compound, space group, system, theory, remark, surface energy [J/m2]
CsScSeS, R3m, (101̄7) slab, r2SCAN+rVV10, -, 0.46
LaPr2AlN4, Ima2, (010) surface, r2SCAN+rVV10, -, 1.13
Cr₂B₉P₁₃, P3m1, "(112̄2) slab, spin polarization neglected", r²SCAN, may be polar, 1.98
NaMoN₂, P6₃/mmc, (101̄3) slab, r²SCAN, -, 0.97
Pt₅Cu₃Zn, P3̄m1, (0001) slab, r²SCAN, -, 1.05
OsIr2, Immm, (051) surface, r²SCAN, -, 3.01
Sr₄LaAsSe₄, P4₂/m, (100) slab, r2SCAN+rVV10, -, 0.70
Ga₃Al₄SbAs₆, Imm2, (010) slab, r²SCAN, -, 0.63
TaRu₇, P6̄m2, (101̄3) slab, r²SCAN, -, 2.93
ScPd₇, Cmmm, (100) slab, r²SCAN, -, 1.59
CuMnS₂, I4̄2d, (112) slab, r²SCAN, -, 0.57
ordered W₀.₅Mo₀.₅PN, Pmc2₁, (011) slab, r²SCAN, may be polar, 2.22
HfAl2, Cmmm, (511) surface, r²SCAN, -, 1.86
Mo₃Ni₂₀B₆, Imm2, "(011) slab, spin polarization neglected", r²SCAN, -, 2.37
tricalcium phosphate (Ca₃(PO₄)₂), R3̄m, (112̄3) slab, r²SCAN, -, 0.85
Au₂SiS₃, Cmce, (001) slab, r2SCAN+rVV10, -, 0.40
Y₃FeO₆, Cmc2₁, (131) slab, r²SCAN, may be polar, 1.32
KAs, P2₁2₁2₁, (101) slab, r²SCAN, -, 0.22
Ho₂ScHfRe₆Os₂, P3m1, (101̄1) slab, r²SCAN, -, 2.62
HoWO4Cl, C2/m, (110) surface, r²SCAN, -, 0.51
Zn15Hf16OsO48, P1, (011) surface, r²SCAN, perhaps lowered by a distortion, 1.65
Li₂Hf₃N₄, Immm, (011) slab, r²SCAN, -, 1.04
Mg3Se2S, Immm, (103) surface, r2SCAN+rVV10, -, 0.55
γ′-Fe₃PtN, -, (110) slab, r²SCAN, -, 2.01
GaCrS₃, P31c, (0001) slab, r2SCAN+rVV10, may be polar, 0.26
Tb₄Zr₂N₅, R3̄m, (011̄8) slab, r²SCAN, -, 1.39
Al2AsP, P3m1, (11-20) surface, r²SCAN, -, 0.84
CdInF₃, Pnma, (101) slab, r2SCAN+rVV10, -, 0.42
thallium(III) sulfide (Tl₂S₃), R3̄m, (0001) slab, r2SCAN+rVV10, -, 0.18
TbNiP, P6₃/mmc, "(101̄2) slab, spin polarization neglected", r²SCAN, -, 1.43
ordered Ge₀.₇₅Si₀.₂₅, P3m1, (112̄2) slab, r²SCAN, -, 1.27
sulfur trioxide (SO₃), P2₁2₁2₁, (102) slab, r²SCAN, -, 0.03